Computed values

Within r2SCAN on r2SCAN+rVV10 geometries, a surface Ir atom (bonded to H and 9 Ir; 1.2 Å below the adsorbate-free surface's top heavy atom) beside intact adsorbed SiMe4 on Ir(111) with a quarter monolayer of O adsorbed at fcc hollows in a (2×2) pattern (coverage 0.98 per nm²) is found to have an initial-state Bader charge of Ir (no core hole) of 0.00 e and a Bader charge of Ir with the core hole (hole charge included) of -0.15 e.